We ran anisotropic Eliashberg theory in r²SCAN on Ti2VC3 in Immm and found that its anisotropic Eliashberg Tc (r2SCAN, with any spin-orbit correction) is 4.8 K.
We ran anisotropic Eliashberg theory in r²SCAN on Sc2InS4 in Fd-3m and found that its anisotropic Eliashberg Tc (r2SCAN, with any spin-orbit correction) is 12.1 K.